Computed values

a Si vacancy with added 4 H near the interface of Si3N4 on Si(001), 1.2 Å into the Si from interface 1 by HISS (remark: one site in one model; the defect moves or rebonds away from this site; includes a wider rearrangement of the stack; not checked against measurements) => total detachment energy of 4 H to free atoms at unchanged charge state +1 12.87 eV